With r²SCAN, we obtain for Hf2In7C (space group R-3m, rhombohedral) a density ρ of 8.49 g/cc, a cohesive energy of 3.99 eV per atom and a DOS(EF) of 0.46 per eV per atom.
With r²SCAN+rVV10, we obtain for RbCu2Br3 (space group Cmcm) (remark: without LO-TO splitting) an ω_max(Γ) of 218 cm^-1.